Simulation summary

CoVNb [Imma, No. 74]; r²SCAN; C44: 99.7 GPa; C55: 89.7 GPa; C66: 64.9 GPa
Pt₆RhMo [C2/m, No. 12]; r²SCAN; C11: 417 GPa; C12: 228 GPa; C13: 190 GPa; C22: 403 GPa; C23: 226 GPa; C33: 432 GPa
B4TeO8 [C2/c]; r²SCAN; C44: 99.2 GPa; C55: 135 GPa; C66: 92.0 GPa; C15: 14.5 GPa; C25: 3.9 GPa; C35: 38.1 GPa
Rh₅Ta₄Mg [P4/mmm, No. 123]; r²SCAN; C11: 296 GPa; C12: 155 GPa; C13: 162 GPa; C33: 293 GPa; C44: 98.4 GPa; C66: 47.4 GPa
SnPdSe₂ [Pmn2₁, No. 31]; r²SCAN; C44: 50.8 GPa; C55: 32.5 GPa; C66: 26.1 GPa
Zn₁₅Au [P6̄m2, No. 187]; r²SCAN; C11: 159 GPa; C12: 67.2 GPa; C13: 90.0 GPa; C33: 93.8 GPa; C44: 55.6 GPa
NaAg3O2 [Ibam]; r²SCAN; C44: 18.7 GPa; C55: 10.4 GPa; C66: 14.8 GPa
AgC3O2N4H3 [P-1]; r²SCAN+rVV10; C44: 12.2 GPa; C55: 11.5 GPa; C66: 16.9 GPa; C14: 3.8 GPa; C15: -1.2 GPa; C16: -7.7 GPa
ZnRuNiZr [Pmmm, No. 47]; r²SCAN; C11: 251 GPa; C12: 163 GPa; C13: 139 GPa; C22: 243 GPa; C23: 125 GPa; C33: 246 GPa
Nb3MoCo2 [Fmm2]; r²SCAN; C11: 370 GPa; C12: 147 GPa; C13: 158 GPa; C22: 310 GPa; C23: 211 GPa; C33: 322 GPa
CaYSc2Se4 [P2/m]; r²SCAN; C11: 135 GPa; C12: 40.2 GPa; C13: 55.9 GPa; C22: 132 GPa; C23: 58.8 GPa; C33: 115 GPa
PdTiS2 [R-3m]; r²SCAN; C11: 117 GPa; C12: 38.4 GPa; C13: 73.0 GPa; C33: 341 GPa; C44: 11.7 GPa; C14: 0.8 GPa
MnN (manganese mononitride) [P1̄, No. 2]; r²SCAN; C44: 22.0 GPa; C55: 107 GPa; C66: 111 GPa; C14: -7.5 GPa; C15: -3.1 GPa; C16: 7.1 GPa
AgLaSrTe₂Se [Cmcm, No. 63]; r²SCAN+rVV10; C11: 80.4 GPa; C12: 31.7 GPa; C13: 25.4 GPa; C22: 68.3 GPa; C23: 29.1 GPa; C33: 76.5 GPa
Al₃Ba₄Si₅ [P6̄m2, No. 187]; r²SCAN; C11: 109 GPa; C12: 35.8 GPa; C13: 22.6 GPa; C33: 86.5 GPa; C44: 38.6 GPa
Ga₃Zn₄ [Immm, No. 71]; r²SCAN (remark: elastically unstable); C44: -1.0 GPa; C55: 32.5 GPa; C66: -5.6 GPa
Pa₂SrBa₃O₉ [C2, No. 5]; r²SCAN; C46: -3.3 GPa
PbF₄ (lead(IV) fluoride) [I4/mmm, No. 139]; r²SCAN+rVV10; C11: 265 GPa; C12: -4.3 GPa; C13: 4.1 GPa; C33: 44.6 GPa; C44: 14.7 GPa; C66: 7.8 GPa
Nb₂Ti [C2/m, No. 12]; r²SCAN (remark: elastically unstable); C46: -12.7 GPa
farringtonite tribasic magnesium phosphate; r²SCAN; C44: 52.1 GPa; C55: 38.1 GPa; C66: 42.7 GPa; C15: -3.6 GPa; C25: -0.9 GPa; C35: -16.6 GPa
Sc₅Se₇ [C2/m, No. 12]; r²SCAN; C44: 21.0 GPa; C55: 38.2 GPa; C66: 54.2 GPa; C15: -5.7 GPa; C25: -0.4 GPa; C35: 0.4 GPa
C₁₂H₉I₂N₃Pb [Cc, No. 9]; r²SCAN+rVV10; C11: 16.0 GPa; C12: 6.1 GPa; C13: 7.4 GPa; C22: 29.7 GPa; C23: 14.7 GPa; C33: 19.7 GPa
GaPt₃Y₂Si₄ [P4̄m2, No. 115]; r²SCAN; C11: 204 GPa; C12: 92.2 GPa; C13: 140 GPa; C33: 203 GPa; C66: 44.7 GPa
GaHo [Cmcm, No. 63]; r²SCAN; C11: 119 GPa; C12: 45.7 GPa; C13: 55.4 GPa; C22: 150 GPa; C23: 37.8 GPa; C33: 131 GPa